When the reaction GeH4(g) → GeH3* + H* (dissociative adsorption) at the two atoms of one dimer (bare Ge and bare Ge) on otherwise bare Si(001)-2×1 surface with a full top layer of Ge atoms (lateral cell area of 2.36 nm²) is calculated with transition-state theory on HSE06-D3(BJ)//r²SCAN+rVV10 (remark: r2SCAN+rVV10 missed its lab check on barriers), the lg(r/s⁻¹) per free surface site, gas → TS, 1 Torr, 400 °C is 1.2, the lg(r/s⁻¹) per free surface site, gas → TS, 1 Torr, 600 °C is 1.7, the lg(r/s⁻¹) per free surface site, gas → TS, 1 Torr, 800 °C is 2.0, the lg(r/s⁻¹) per free surface site, gas → TS, 1 Torr, 1000 °C is 2.3, the log10 of the rate constant in s⁻¹ from the adsorbed state at 400 °C is 7.2 and the log10 of the rate constant in s⁻¹ from the adsorbed state at 600 °C is 8.3.
We ran transition-state theory on rev-vdW-DF2//r²SCAN+rVV10 on the etch step (*Si)2(*SiCl)SnCl + Cl2(g) → (*Si)(*SiCl)SnCl2 + *SiCl (Cl2 breaking the Sn-Si back bond; Sn in place of the reacting Si atom) on Cl-terminated Si(100)-(2×1) (one Cl per dimer atom) (1.18 nm² slab model) (remark: r2SCAN+rVV10 missed its lab check on barriers; a higher saddle may lie on the way; a lower path may exist) and found that its common logarithm of the rate in s⁻¹ per empty site for crossing the barrier from the gas at 1 Torr and 25 °C is -2.0, its common logarithm of the rate in s⁻¹ per empty site for crossing the barrier from the gas at 1 Torr and 250 °C is -0.3, its common logarithm of the rate in s⁻¹ per empty site for crossing the barrier from the gas at 1 Torr and 600 °C is 0.8, its log10 of the rate constant in s⁻¹ for reaction from the adsorbed state at 25 °C is 4.5 and its log10 of the rate constant in s⁻¹ for reaction from the adsorbed state at 250 °C is 7.5.